DFT results

formula  space group  method  work function Φ [eV]
ZrNbN2 (1 1 0) surface  P4/mmm, #123  r2SCAN+rVV10  2.64